DFT results

Q: What does PET-OMat-S (machine-learned potential) give for HfMoZr2Se8 (C2/m) (remark: doubtful: it includes the strain energy of another functional's geometry)?
A: The ΔH_f is -1.07 eV atom⁻¹.

Q: What does HSE06 give for Al8N4As3P (Cm) (remark: doubtful: it includes the strain energy of another functional's geometry)?
A: The ΔH_f is -0.75 eV atom⁻¹.